{"compound": "amorphous In-Ga-Zn oxide (In:Ga:Zn = 2:3:1)", "system": "H atom (neighbours Ga at 1.61 Å (which has 3 O), In at 2.08 Å (5 O); nearest O at 2.65 and 2.67 Å) at an O vacancy with one H 3.3 Å away (charge 0; as H on metal; the missing O was bonded to 2 In, 1 Ga and 1 Zn; the metals nearest to the vacant site are In at 1.9 Å, In at 2.0 Å, In at 2.6 Å, In at 2.8 Å and Ga at 3.4 Å)", "method": "r2SCAN", "remark": "a learned potential made the glass; this form is never the stable one in HSE06", "spin-up minus spin-down s-electron count in the atomic PAW sphere [electrons]": 0.003}
{"compound": "reduced-density amorphous InGaZnO4 (ρ = 4.75 g cm⁻³)", "system": "In atom (neighbours O at 2.10, 2.12, 2.13, 2.16 and 2.18 Å; nearest metal In at 2.91 Å; 6.88 Å from the defect) at interstitial H (charge 0; as a hydroxyl; nearest metals Ga at 2.4 Å, Zn at 2.6 Å, In at 2.7 Å, Ga at 3.2 Å and Zn at 3.2 Å)", "method": "HSE06 on r2SCAN geometries", "remark": "a learned potential made the glass; it may ionize in a larger cell", "spin-up minus spin-down s-electron count in the atomic PAW sphere [electrons]": 0.003, "α minus β p-electron population in the atom's PAW sphere [electrons]": 0.001, "l = 2 spin population in the atom's PAW augmentation sphere [electrons]": 0.000}
{"compound": "a-Ga2O3", "system": "Ga atom (neighbours O at 1.84, 1.85, 1.89 and 1.91 Å; nearest metal Ga at 3.01 Å; 4.41 Å from the defect) at an O vacancy with one H 2.5 Å away (charge 0; as H on metal; the missing O was bonded to 3 Ga; the metals nearest to the vacant site are Ga at 1.8 Å, Ga at 1.8 Å, Ga at 2.5 Å, Ga at 3.1 Å and Ga at 3.4 Å)", "method": "HSE06 on r2SCAN geometries", "remark": "a learned potential made the glass; this form is never the stable one in HSE06", "spin-up minus spin-down s-electron count in the atomic PAW sphere [electrons]": 0.005, "α minus β p-electron population in the atom's PAW sphere [electrons]": 0.005, "l = 2 spin population in the atom's PAW augmentation sphere [electrons]": 0.001}
{"compound": "amorphous GaZnO_x (Ga/Zn = 2/1)", "system": "Zn atom (neighbours O at 1.95, 1.98, 1.98 and 1.98 Å; nearest metal Zn at 2.96 Å; 3.92 Å from the defect) at an O vacancy (charge +1; the missing O was bonded to 2 Ga and 1 Zn; nearest metals Ga at 1.7 Å, Ga at 1.8 Å, Zn at 2.1 Å, Zn at 3.1 Å and Ga at 3.3 Å)", "method": "HSE06 on r2SCAN geometries", "remark": "a learned potential made the glass; this form is never the stable one in HSE06", "spin-up minus spin-down s-electron count in the atomic PAW sphere [electrons]": 0.004, "α minus β p-electron population in the atom's PAW sphere [electrons]": 0.003, "l = 2 spin population in the atom's PAW augmentation sphere [electrons]": 0.001}
{"compound": "amorphous InGaO_x (In/Ga = 3/1)", "system": "O atom (neighbours Ga at 1.83 Å (which has 3 O), In at 2.13 Å (5 O), In at 2.13 Å (6 O); 2.98 Å from the defect) at an O vacancy with one H 3.9 Å away (charge 0; as H on metal; the missing O was bonded to 1 In and 2 Ga; the metals nearest to the vacant site are Ga at 1.4 Å, In at 2.2 Å, In at 2.5 Å, In at 2.6 Å and In at 3.6 Å)", "method": "r2SCAN", "remark": "a learned potential made the glass; this form is never the stable one in HSE06", "spin-up minus spin-down s-electron count in the atomic PAW sphere [electrons]": 0.004, "α minus β p-electron population in the atom's PAW sphere [electrons]": 0.057}
{"compound": "amorphous InGaO_x (In/Ga = 1/5)", "system": "Ga atom (neighbours O at 1.83, 1.85, 1.89 and 1.97 Å; nearest metal Ga at 2.99 Å; 4.15 Å from the defect) at an O vacancy holding one H (charge 0; as H on metal; the missing O was bonded to 1 In and 2 Ga; nearest metals Ga at 1.9 Å, In at 2.2 Å, Ga at 2.3 Å, Ga at 3.1 Å and Ga at 3.5 Å)", "method": "HSE06 on r2SCAN geometries", "remark": "a learned potential made the glass; this form is never the stable one in HSE06", "spin-up minus spin-down s-electron count in the atomic PAW sphere [electrons]": 0.022, "α minus β p-electron population in the atom's PAW sphere [electrons]": 0.030, "l = 2 spin population in the atom's PAW augmentation sphere [electrons]": 0.010}
{"compound": "amorphous Ga-Zn oxide (Ga:Zn = 5:1)", "system": "Ga atom (neighbours O at 1.79, 1.79 and 1.83 Å; nearest metal Ga at 2.73 Å; 1.98 Å from the defect) at an O vacancy with one H 2.2 Å away (charge 0; as H on metal; the missing O was bonded to 2 Ga and 1 Zn; the metals nearest to the vacant site are Ga at 1.8 Å, Ga at 2.0 Å, Zn at 2.4 Å, Ga at 3.1 Å and Ga at 3.1 Å)", "method": "r2SCAN", "remark": "a learned potential made the glass; this form is never the stable one in HSE06", "spin-up minus spin-down s-electron count in the atomic PAW sphere [electrons]": 0.029, "α minus β p-electron population in the atom's PAW sphere [electrons]": 0.076, "l = 2 spin population in the atom's PAW augmentation sphere [electrons]": 0.020}
{"compound": "amorphous phase of In-Ga-Zn-O with 1:4:1 cation stoichiometry", "system": "O atom (neighbours Ga at 1.78 Å (which has 3 O), Zn at 1.94 Å (5 O), Zn at 2.03 Å (5 O); 3.08 Å from the defect) at an O vacancy holding one H (charge 0; as H on metal; the missing O was bonded to 1 In and 2 Ga; nearest metals Ga at 1.7 Å, In at 2.2 Å, Ga at 2.9 Å, Ga at 3.2 Å and Ga at 3.6 Å)", "method": "LAK on r2SCAN geometries", "remark": "a learned potential made the glass; it may ionize in a larger cell; this form is never the stable one in HSE06", "spin-up minus spin-down s-electron count in the atomic PAW sphere [electrons]": 0.005, "α minus β p-electron population in the atom's PAW sphere [electrons]": 0.084}